Calculated properties

| Crystal | Case | Theory | Remark | Result |
|---|---|---|---|---|
| freestanding (001)-oriented ZrO2 thin film 6 cation layers thick, cut from the ferroelectric orthorhombic Pca2_1 phase | P ∥ c, 1×2 lateral cell, 2 OH⁻ on the positive end and 2 H⁺ on the negative end, 1 Zr replaced by Hf per 53 Å² cell, dopants in the central layers | r²SCAN+rVV10 | not checked against measurements | layer-resolved mean bond-vector change on doping, cation layer 1 from the positive polar surface 0.00 Å; layer-resolved mean bond-vector change on doping, cation layer 2 from the positive polar surface 0.00 Å; layer-resolved mean bond-vector change on doping, cation layer 3 from the positive polar surface 0.01 Å; layer-resolved mean bond-vector change on doping, cation layer 4 from the positive polar surface 0.01 Å; layer-resolved mean bond-vector change on doping, cation layer 5 from the positive polar surface 0.01 Å; layer-resolved mean bond-vector change on doping, cation layer 6 from the positive polar surface 0.00 Å |
| free-standing rutile (P42/mnm) TiO2(110) slab with 6 cation layers | 2×1 cell, bare, 1 La_Ti + 1 H_i per 38 Å² cell, dopants in the outermost cation layer | r²SCAN+rVV10 | not checked against measurements | average bond-vector change from doping in cation layer 1, counting from the doped side 0.46 Å; average bond-vector change from doping in cation layer 2, counting from the doped side 0.10 Å; average bond-vector change from doping in cation layer 3, counting from the doped side 0.03 Å; average bond-vector change from doping in cation layer 4, counting from the doped side 0.01 Å; average bond-vector change from doping in cation layer 5, counting from the doped side 0.01 Å; average bond-vector change from doping in cation layer 6, counting from the doped side 0.00 Å |
| unsupported 6-cation-layer HfO2 (101) slab cleaved from the tetragonal P42/nmc phase | indexed on a 3.6 × 3.6 × 5.2 Å cell, bare, doped with 1 N for O and 1 F for O per 45 Å² cell, dopants in the middle layers | r²SCAN+rVV10 | not checked against measurements; the doped film is only metastable | mean doping-induced bond-vector change in cation layer 1 from the surface, averaged over both faces 0.01 Å; mean doping-induced bond-vector change in cation layer 2 from the surface, averaged over both faces 0.04 Å; mean doping-induced bond-vector change in cation layer 3 from the surface, averaged over both faces 0.10 Å |
| freestanding (001)-oriented Hf0.5Zr0.5O2 thin film 6 cation layers thick, cut from the ferroelectric orthorhombic Pca2_1 phase | polar axis c, Hf and Zr in alternate planes, 1×2 cell, with 2 × (OH⁻ added on the positive face and H⁺ added on the negative face), doped with 1 Ti for Hf per 53 Å² cell, dopants in the outermost cation layer at the polarization's positive face | r²SCAN+rVV10 | not checked against measurements | layer-resolved mean bond-vector change on doping, cation layer 1 from the positive polar surface 0.10 Å; layer-resolved mean bond-vector change on doping, cation layer 2 from the positive polar surface 0.04 Å; layer-resolved mean bond-vector change on doping, cation layer 3 from the positive polar surface 0.01 Å; layer-resolved mean bond-vector change on doping, cation layer 4 from the positive polar surface 0.01 Å; layer-resolved mean bond-vector change on doping, cation layer 5 from the positive polar surface 0.00 Å; layer-resolved mean bond-vector change on doping, cation layer 6 from the positive polar surface 0.00 Å |
| free-standing (-111) slab of monoclinic (P21/c) ZrO2 with 6 cation layers | Y-doped in the top cation layer, 2 Y on Zr sites and 1 oxygen vacancy per 44 Å², unpassivated | r²SCAN+rVV10 | not checked against measurements | average bond-vector change from doping in cation layer 1, counting from the doped side 0.44 Å; average bond-vector change from doping in cation layer 2, counting from the doped side 0.08 Å; average bond-vector change from doping in cation layer 3, counting from the doped side 0.02 Å; average bond-vector change from doping in cation layer 4, counting from the doped side 0.01 Å; average bond-vector change from doping in cation layer 5, counting from the doped side 0.00 Å; average bond-vector change from doping in cation layer 6, counting from the doped side 0.00 Å |